DFT results

crystal  symmetry  functional  remark  highest zone-center phonon [cm-1]
Ti7Ni3  P63mc  SevenNet-l3i5 (machine-learned potential)  without LO-TO splitting  263
ScRhAu2  I-4m2  PET-OMat-S (machine-learned potential)  without LO-TO splitting  208